Formula  Symmetry  Theory  Film's extinction coefficient k at 365 nm  Film's refractive index n at 365 nm
Bi3Ir8Sb5Se6S2  R3  r2SCAN with the gap of HSE06, with independent particles  2.47  4.02
GeSiTe  Cmcm  r2SCAN+D4, with independent particles  1.54  4.10
YZnSn  P6_3/mmc  r2SCAN, with independent particles  2.70  2.85
Dy3PbB  Pm-3m  r2SCAN, with independent particles  3.27  3.36
Ca4LaBi3O  P4/mmm  r2SCAN with the gap of HSE06, with independent particles  1.86  2.87
Hf4Sb3Te5  Pmm2  r2SCAN, with independent particles  2.59  3.38
NiO2  C2/m  r2SCAN with the gap of HSE06, with independent particles  2.28  3.72
Hf2Ni2GaAs  I-42d  r2SCAN with the gap of HSE06, with independent particles  2.37  3.93
NiGeTe  P213  r2SCAN, with independent particles  3.54  2.29
Hf4Ni4Ga2SbAs  I-42m  r2SCAN with the gap of HSE06, with independent particles  2.57  4.13
Ta2MoSi6  C222  r2SCAN, with independent particles  2.56  3.98
Ta2ReAu3  P4/nmm  r2SCAN, with independent particles  3.14  3.48